[PET-MAD-S 1.6 (machine-learned potential)] monoclinic ordered Mg3Sb1.5As0.5 (Cm): ω_max(Γ) of the simulation cell = 314.2 1/cm
[PBEsol] cubic Hf3GeO8 (P-43m), neutral oxygen monovacancy (4-fold site), 24-atom supercell, elemental reference states (remark: doubtful: it includes the strain energy of another functional's geometry): ΔE_f = 4.3 eV
[PBE] orthorhombic PtSi (Pnma), zinc on the platinum site, 1/16 substitution (remark: doubtful): ΔE_sub = 2.2 eV
[PBE] lithium niobate-type ZnGeO3: E_f = -1.4 eV/atom
[MACE-MPA-0 (machine-learned potential)] Sn2SiGeO8 (Immm): E_f = -2.0 eV/atom
[PBE] YMn6SnGe5 (P-6m2): E_f = -0.3 eV/atom
[HSE06@PBE] SnSi4C5 (R3m), Ge substituting for Si (site 4 of 4), 1 in 28: calculated largest gap near E_F = 1.880 eV, calculated HOMO-LUMO gap = 1.880 eV
[PBEsol] trigonal Zn2CdO3 (P3m1), neutral zinc monovacancy (site 3 of 4), 48 atoms/cell: average outward relaxation of the first-neighbor shell around the defect = 0.170 Å, maximum host-atom displacement = 0.181 Å
[PBEsol] cubic BaF2, lanthanum on the barium site, 1/8 substitution: a = 6.141 Å, mean distance between the dopant and its 8 nearest neighbours = 2.428 Å, atomic volume change ΔΩ/Ω_0 = -1.773 %
[RPBE] Bi2TiMoO8 (C2), neutral Ti-on-Bi antisite (site 2 of 2), 24-atom cell: total magnetization of the cell = 1 Bohr magnetons, maximum site-projected spin moment = 0.539 Bohr magnetons
[EAM (force field)] face-centered cubic Au: shear modulus (VRH average) = 27.51 GPa, Hill-averaged Young's modulus = 78.25 GPa, second-order elastic constant C11 = 186.4 GPa, second-order elastic constant C12 = 157.4 GPa, second-order elastic constant C44 = 42.18 GPa, Poisson's ratio from the Hill-averaged bulk and shear moduli = 0.422; vs lab value: shear modulus = 28.5 GPa (polycrystal, hard drawn), Young's modulus = 79 GPa (fcc, 293 K, annealed), C11 = 186 GPa (single crystal, 298 K, adiabatic), C12 = 162.98 GPa (single crystal, 296.5 K), C44 = 43.6 GPa (single crystal, 298 K), Poisson's ratio = 0.42 (hard drawn)
[HSEsol] rhombohedral TaLi7O6 (R3): calculated largest gap near E_F = 6.104 eV, calculated HOMO-LUMO gap = 6.104 eV